compound; case; method; remark; result
surface reaction Al(C2H5)3Cl_ads → Al(C2H5)2Cl_ads + C2H5_ads on Al3Ta(110), Al termination; -; rev-vdW-DF2; this method puts whole depositions too far uphill; ΔE_r (each adsorbed species calculated separately) -0.63 eV
α-cristobalite SiO2(101) with 4.9 single silanols per nm²; "reaction O-Hf(C5H5)(NMe2)2* + OH → O-Hf(C5H5)(NMe2)(OH)* + NMe2 (ligand's substitution by a radical; following O-H* + HfCp(NMe2)3 → O-Hf(C5H5)(NMe2)2* + HNMe2; the grafted Hf is bonded to one O of the surface), 1.63 nm² cell"; HSE06-D3(BJ)//r²SCAN+rVV10; not checked against measurements; reaction energy from separated reactants to separated products -1.66 eV
surface decomposition of SiFI3* to SiI3* + F* on the Si termination of tetragonal-phase MoSi2(112); -; optB88-vdW//rev-vdW-DF2; "not checked against measurements; an adsorbate has partly split"; ΔE_r (each adsorbed species calculated separately) -0.32 eV
Mo(110) with 0.9 Br per nm² on its terrace; etch step *Mo + *Br → MoBr(g) (the Mo is an adatom, and takes Br from the terrace), 1.12 nm² cell; r²SCAN+rVV10; "not checked against measurements; the open-shell product is less sure"; "reaction energy including product desorption 5.66 eV; desorption energy (E_des) of the gas-phase product 5.23 eV"